Within r²SCAN, PdSr<sub>2</sub> (Pnma, #62) is found to have a formation enthalpy of -0.41 eV atom⁻¹.

GdHg (Pm-3m, #221) was studied in r²SCAN, where its volumetric mass density equals 11.45 g/cc, its E<sub>hull</sub> (compound itself excluded from the hull) equals -95 meV/atom, its cohesive energy equals 2.79 eV atom⁻¹ and its density of states at the Fermi level equals 0.66 per eV per atom.

Within r2SCAN, against HSE06's band edges, a silicon atom occupying a nitrogen lattice site (SiN) in Al<sub>3</sub>N<sub>4</sub>Sc (Cm, #8) is found to have a defect PL peak position of 2.11 eV and a classical barrier for nonradiative carrier capture of 1.82 eV.

Within RPBE, the (101) surface of weberite-type La3TaO7 (Cmcm) (slab: large) is found to have an energy of adsorption of OH (GGA-RPBE) of 1.18 eV.

Interstitial O in ScHf5N4 (C2/m) was studied in r²SCAN (remark: with one N atom pushed out of its site), where its partial atomic volume of a single added O atom equals -1.7 Å3.

Within r2SCANh, Lu12Sb3PO28 (C2/m) is found to have a formation enthalpy of -3.25 eV atom⁻¹.

CdCsP (P4/nmm, #129) was studied in HSE, where its theoretical direct band gap equals 1.13 eV and its theoretical band gap with SOC equals 1.03 eV.

O<sub>6</sub>Sr<sub>3</sub>Te (P2<sub>1</sub>/c, #14) was studied in r²SCAN, where its volumetric mass density equals 5.42 g/cc, its E<sub>hull</sub> (compound itself excluded from the hull) equals 6 meV/atom and its cohesive energy equals 5.02 eV atom⁻¹.

BaO<sub>6</sub>TeZr (P312, #149) was studied in HSE, where its theoretical direct band gap equals 4.37 eV and its theoretical band gap with SOC equals 4.37 eV.

Within r²SCAN, CuLaPdSi<sub>2</sub>(112) (I-4m2, #119) is found to have a surface formation energy of 1.28 J/m^2.

Hf4Co7Ge6 (Im-3m) was studied in r²SCAN, where its site magnetic moment (max.) equals 1.01 μ_B, its volume magnetization μ<sub>0M</sub> equals 0.05 T, its absolute spin polarisation at the Fermi level equals 95 % and its energy of the lowest non-ferromagnetic order relative to the ferromagnetic state equals -14 meV per magnetic atom.

C<sub>2</sub>NY<sub>6</sub>(10-1) (C2/m, #12) was studied in r2SCAN+D4, where its WF equals 3.19 eV.

Within r2SCAN+rVV10, FeNbO<sub>4</sub> (C2/m, #12) is found to have a site magnetic moment (max.) of 3.80 μ_B, a volume magnetization μ<sub>0M</sub> of 0.00 T and an energy of the lowest non-ferromagnetic order relative to the ferromagnetic state of -131 meV per magnetic atom.

Within r2SCAN+rVV10, an interstitial cobalt atom (Co<sub>i</sub>) in wurtzite CdTe (P6<sub>3</sub>mc, #186) (remark: may include the filling of a band) is found to have a Co binding energy (one added atom) of -2.74 eV.

GaTh<sub>2</sub> (I4/mcm, #140) was studied in r2SCAN+rVV10, where its elastic shear modulus equals 35 GPa and its Young's modulus of elasticity equals 90 GPa.

Within r²SCAN, MgAgAs-type HfNiSn(110) (spin polarization neglected) is found to have a surface formation energy of 2.11 J/m^2.

GaInMgO<sub>4</sub> (P4<sub>1</sub>22, #91) was studied in HSE, where its theoretical direct band gap equals 3.88 eV, its volumetric mass density equals 5.76 g/cc and its E<sub>hull</sub> (compound itself excluded from the hull) equals 30 meV/atom.

CsMo<sub>2</sub>O<sub>8</sub>Y(100) (P2/c, #13) was studied in r²SCAN (remark: may be polar), where its surface formation energy equals 1.15 J/m^2.

Within r2SCAN+D4, AlO(HNO<sub>3</sub>)<sub>13</sub>(XeF<sub>2</sub>)<sub>16</sub>(NO<sub>3</sub>)<sub>2</sub>(OH)·H<sub>2</sub>O (Cm, #8) is found to have a volumetric mass density of 3.27 g/cc, an E<sub>hull</sub> (compound itself excluded from the hull) of 200 meV/atom and a density of states at the Fermi level of 0.08 per eV per atom.

Within r²SCAN, Ba<sub>2</sub>Cd<sub>2</sub>O<sub>11</sub>P<sub>2</sub>Te (P2<sub>1</sub>/c, #14) is found to have a V/N of 15.8 Å3/atom.

defect chalcopyrite ZnGa2Te4 (I-4) was studied in DD-RSH-CAM with spin-orbit coupling, where its theoretical energy gap equals 1.68 eV. Experiment gives it a band gap of 1.35 eV (defect chalcopyrite, 298 K).

Within r²SCAN, BeCuGaSe<sub>3</sub>(010) (Cc, #9) (remark: on (010), nearest to Ga and Se) is found to have a H<sub>2</sub> dissociation barrier starting from the gas-phase molecule at the r2SCAN level of 1.081 eV, a H<sub>2</sub> dissociation TS energy (r2SCAN) of 1.08 eV and a r2SCAN dissociative adsorption energy of H<sub>2</sub> (adjacent fragments) of 0.23 eV.

BC<sub>4</sub>CuN<sub>4</sub> (P-43m, #215) was studied in r²SCAN, where its hole polaron level depth (ε<sub>pol</sub> − E<sub>VBM</sub>) equals 0.80 eV and its stabilisation energy of the self-trapped hole relative to the delocalised hole equals 0.276 eV.

Cl<sub>8</sub>Cs<sub>3</sub>Nb (P6<sub>3</sub>mc, #186) was studied in the study of doping limits (r2SCAN+rVV10, against HSE06's band edges), where its CBM energy minus n-type Fermi-level pinning energy equals -0.23 eV.